Computed values

Crystal & System & Functional & Remark & Result \\
\hline
bare NiAl(110) surface & ordered monolayer of the carboxylic acid C9H18O2 (R-COOH → RCOO* + ½ H2, R = octyl), 4.33 molecules/nm², 1 per cell & rev-vdW-DF2 & not checked against measurements & per-molecule reaction energy ΔEr (from the uncoated surface and gaseous reactant, ΔEr < 0 favorable) -2.13 eV; reaction energy per unit area relative to the uncoated surface and gas-phase molecules (negative = favorable) -9.2 eV/nm²; work function of the bare surface 4.97 eV \\
bare TiC(100) & ordered monolayer of the phosphonic acid C8H19O3P (R-PO(OH)2 → RPO3H* + ½ H2, R = octyl), 3.06 molecules per nm², 2 per cell & BEEF-vdW on rev-vdW-DF2 geometries & not checked against measurements & per-molecule reaction energy ΔEr (from the uncoated surface and gaseous reactant, ΔEr < 0 favorable) -1.81 eV; work function of the bare surface 4.65 eV \\
4H-SiC(0001), with one OH on each top Si atom & ordered monolayer of the silanetriol C11H26O4Si (O-H* + R-Si(OH)3 → O-Si(OH)2R* + H2O, R = 11-hydroxyundecyl), 4.88 molecules/nm², 2 per cell & optB88-vdW on rev-vdW-DF2 geometries & not checked against measurements; on the hexagonally stacked one of this polytype's two terraces; the silanes aren't cross-linked & per-molecule reaction energy ΔEr (from the uncoated surface and gaseous reactant, ΔEr < 0 favorable) -1.21 eV \\
pristine Ni(111) & ordered monolayer of the phosphonic acid C12H27O3P (R-PO(OH)2 → RPO3H* + ½ H2, R = dodecyl), 3.21 molecules/nm², 1 per cell & BEEF-vdW on rev-vdW-DF2 geometries & not checked against measurements & per-molecule reaction energy ΔEr (from the uncoated surface and gaseous reactant, ΔEr < 0 favorable) -1.79 eV; work function of the bare surface 5.28 eV \\
bare TiN(100) surface & ordered monolayer of the thiol C7H8S (R-SH → RS* + ½ H2, R = benzyl), 4.48 molecules/nm², 2 per cell & optB88-vdW on rev-vdW-DF2 geometries & not checked against measurements & per-molecule reaction energy ΔEr (from the uncoated surface and gaseous reactant, ΔEr < 0 favorable) -1.74 eV \\
pristine Ta(110) & ordered monolayer of the phosphonic acid C11H23O3P (R-PO(OH)2 → RPO3H* + ½ H2, R = undec-10-enyl), 4.35 molecules/nm², 1 per cell & rev-vdW-DF2 & not checked against measurements & per-molecule reaction energy ΔEr (from the uncoated surface and gaseous reactant, ΔEr < 0 favorable) -3.85 eV; reaction energy per unit area relative to the uncoated surface and gas-phase molecules (negative = favorable) -16.7 eV/nm²; work function of the bare surface 4.98 eV \\
pristine Au(111) & ordered monolayer of the alcohol C4H10O (R-OH → RO* + ½ H2, R = butyl), 4.58 molecules/nm², 1 per cell & r2SCAN+rVV10 on rev-vdW-DF2 geometries & not checked against measurements; without the herringbone reconstruction & per-molecule reaction energy ΔEr (from the uncoated surface and gaseous reactant, ΔEr < 0 favorable) 0.53 eV; work function of the bare surface 5.25 eV \\
pristine Pd(111) & ordered monolayer of the carboxylic acid C11H5F17O2 (R-COOH → RCOO* + ½ H2, R = 1H,1H,2H,2H-perfluorodecyl), 3.05 molecules/nm², 1 per cell & BEEF-vdW on rev-vdW-DF2 geometries & not checked against measurements; r2SCAN+rVV10's magnetism here may be an artefact & per-molecule reaction energy ΔEr (from the uncoated surface and gaseous reactant, ΔEr < 0 favorable) -0.73 eV; work function of the bare surface 5.48 eV \\
adsorbate-free rutile-type TiO2(110) & ordered monolayer of the phosphonic acid C12H11O3P (R-PO(OH)2 → RPO3H* + H*, R = biphenyl-4-yl, H* on a surface anion), 2.61 molecules/nm², 1 per cell & optB88-vdW on rev-vdW-DF2 geometries & not checked against measurements; sensitive to the slab's thickness & per-molecule reaction energy ΔEr (from the uncoated surface and gaseous reactant, ΔEr < 0 favorable) -3.54 eV \\
pristine Pt(111) & ordered monolayer of the phosphonic acid C6H7O3P (R-PO(OH)2 → RPO3H* + ½ H2, R = phenyl), 3.75 molecules/nm², 1 per cell & rev-vdW-DF2 & not checked against measurements & per-molecule reaction energy ΔEr (from the uncoated surface and gaseous reactant, ΔEr < 0 favorable) -1.16 eV; reaction energy per unit area relative to the uncoated surface and gas-phase molecules (negative = favorable) -4.4 eV/nm²; work function of the bare surface 5.99 eV \\
pristine Ir(111) & ordered monolayer of the phosphonic acid C18H39O3P (R-PO(OH)2 → RPO3H* + ½ H2, R = octadecyl), 5.24 molecules/nm², 1 per cell & rev-vdW-DF2 & not checked against measurements; a thicker slab probably binds a little more strongly & per-molecule reaction energy ΔEr (from the uncoated surface and gaseous reactant, ΔEr < 0 favorable) -2.60 eV; reaction energy per unit area relative to the uncoated surface and gas-phase molecules (negative = favorable) -13.6 eV/nm² \\
pristine Ru(0001) & ordered monolayer of the phosphonic acid C10H6F17O3P (R-PO(OH)2 → RPO3H* + ½ H2, R = 1H,1H,2H,2H-perfluorodecyl), 3.17 molecules/nm², 2 per cell & BEEF-vdW on rev-vdW-DF2 geometries & not checked against measurements & per-molecule reaction energy ΔEr (from the uncoated surface and gaseous reactant, ΔEr < 0 favorable) -2.30 eV; work function of the bare surface 5.23 eV \\